KBr2(ClO2) (C2) by r2SCAN => electronic contribution to the dielectric constant 4.24, lowest optical phonon frequency ω_opt(Γ) -55 1/cm, maximum zone-center phonon frequency with LO-TO splitting 881 1/cm
thallium silver hafnium telluride TlAgHfTe3 (#11) by r2SCAN => electronic contribution to the dielectric constant 11.68, lowest optic-mode frequency ω_opt,min 26 1/cm, maximum zone-center phonon frequency with LO-TO splitting 177 1/cm, greatest of the three principal refractive indices 3.71, mean Born dynamical charge on Tl 2.52 e
ordered BaZr0.5Ti0.5O3 (#225) by r2SCAN => electronic contribution to the dielectric constant 5.13, lowest optical phonon frequency ω_opt(Γ) 120 1/cm, maximum zone-center phonon frequency with LO-TO splitting 779 1/cm, average frequency of the IR-active modes 122 1/cm
zinc indium oxide Zn3In2O6 (#160) by r2SCAN => electronic contribution to the dielectric constant 4.46, lowest optical phonon frequency ω_opt(Γ) 54 1/cm, maximum zone-center phonon frequency with LO-TO splitting 742 1/cm
La2O6S (#15) by r2SCAN => electronic contribution to the dielectric constant 3.59
barium gallium nitride Ba3Ga2N4 (#52) by r2SCAN => electronic contribution to the dielectric constant 6.36, lowest optical phonon frequency ω_opt(Γ) 27 1/cm, maximum zone-center phonon frequency with LO-TO splitting 611 1/cm, average frequency of the IR-active modes 54 1/cm
BeSO4 (#218) by r2SCAN => electronic contribution to the dielectric constant 2.06
PtGeS (Pca21) by r2SCAN => electronic contribution to the dielectric constant 15.82, lowest optical phonon frequency ω_opt(Γ) 110 1/cm, maximum zone-center phonon frequency with LO-TO splitting 364 1/cm
thulium scandium telluride Tm3ScTe6 (#43) by r2SCAN => electronic contribution to the dielectric constant 8.71, lowest optic-mode frequency ω_opt,min 34 1/cm, maximum zone-center phonon frequency with LO-TO splitting 221 1/cm, greatest of the three principal refractive indices 3.00, largest principal Born effective charge of Sc 4.67 e
barium palladium sulfide BaPdS2 (#63) by r2SCAN => electronic contribution to the dielectric constant 7.04
LiBeP (P4/nmm) by r2SCAN => electronic contribution to the dielectric constant 7.49, lowest optical phonon frequency ω_opt(Γ) 206 1/cm, maximum zone-center phonon frequency with LO-TO splitting 638 1/cm
Al2ZnSiP4 (#31) by r2SCAN => electronic contribution to the dielectric constant 8.32
KBF4 (#63) by r2SCAN => electronic contribution to the dielectric constant 1.72
NaMgAs (P63mc) by r2SCAN => electronic contribution to the dielectric constant 7.76
Be(OH)F (Cc) by r2SCAN => electronic contribution to the dielectric constant 2.07, lowest optical phonon frequency ω_opt(Γ) 146 1/cm, maximum zone-center phonon frequency with LO-TO splitting 3682 1/cm
rubidium beryllium fluoride RbBe2F5 (#150) by r2SCAN => electronic contribution to the dielectric constant 1.82, lowest optical phonon frequency ω_opt(Γ) 21 1/cm, maximum zone-center phonon frequency with LO-TO splitting 1036 1/cm
Cs2ZrSnTe4 (C2/c) by r2SCAN => electronic contribution to the dielectric constant 6.76
K3BC2N2 (I4/mmm) by r2SCAN => electronic contribution to the dielectric constant 3.58
lithium magnesium titanium oxide Li2MgTiO4 (#5) by r2SCAN => electronic contribution to the dielectric constant 4.31, lowest optical phonon frequency ω_opt(Γ) 15 1/cm, maximum zone-center phonon frequency with LO-TO splitting 779 1/cm
cesium gallium oxide CsGaO2 (#122) by r2SCAN => electronic contribution to the dielectric constant 3.33, lowest optical phonon frequency ω_opt(Γ) 68 1/cm, maximum zone-center phonon frequency with LO-TO splitting 818 1/cm
sodium aluminum sulfide NaAlS2 (#140) by r2SCAN => electronic contribution to the dielectric constant 4.25, lowest optic-mode frequency ω_opt,min 72 1/cm, maximum zone-center phonon frequency with LO-TO splitting 506 1/cm, Na vibrational wavenumber (in phase with its own images) 123 1/cm
potassium gold selenide KAuSe (#63) by r2SCAN => electronic contribution to the dielectric constant 4.63, lowest optical phonon frequency ω_opt(Γ) 20 1/cm, maximum zone-center phonon frequency with LO-TO splitting 240 1/cm
NaSbO2 (#15) by HSE06 => electronic contribution to the dielectric constant 3.62, lowest optical phonon frequency ω_opt(Γ) 87 1/cm, maximum zone-center phonon frequency with LO-TO splitting 674 1/cm
potassium actinium oxide KAcO2 (#15) by r2SCAN => electronic contribution to the dielectric constant 3.45, lowest optic-mode frequency ω_opt,min 52 1/cm, maximum zone-center phonon frequency with LO-TO splitting 470 1/cm, K vibrational wavenumber (in phase with its own images) 141 1/cm